Within rev-vdW-DF2, MoI<sub>4</sub>* → MoI<sub>3</sub>* + I* on the Si-terminated Mo<sub>5</sub>Si<sub>3</sub>(110) surface (remark: this method missed its lab check; it probably has a faster way to split; only an estimate, as no saddle converged) is found to have an activation energy (E<sub>a</sub>) relative to the adsorbed reactant state of 0.34 eV and a TS energy vs. gas-phase reactant of -3.35 eV.
the aqueous cleavage of the Si-O bond of Si(C(CH3)3)(CH3)2-OSiH3 (a cluster model of a silylated oxide or low-k film) by water (3 further explicit waters, in pure water, direct path with no adduct) was studied in PBE0-D3(BJ)/SMD//B3LYP-D4 (remark: this method missed its lab check), where its Δ‡G at 25 °C (greatest increase from the reactants or any preceding local minimum) equals 159.4 kJ/mol and its per-bond log10 TST rate (rate in s⁻¹) in water alone at T = 25 °C equals -15.1.
an O dangling bond (backed by three Hf) with Cl in place of the O near the interface of amorphous HfO2 on monolayer WS2 (1.5 Å into the amorphous HfO2 from interface 2) was studied in r²SCAN+rVV10 (remark: one site in one model; shallow levels aren't counted), where its stable charge state across the band gap of monolayer WS<sub>2</sub> equals 0.00 e.
Within r²SCAN + T-matrix, the Fe<sub>Si</sub> defect in 3C-carborundum (F-43m) (neutral) (remark: not checked against measurements) is found to have a lowest phonon scattering resonance frequency (sharp or broad) from phase-shift analysis of 7.4 THz.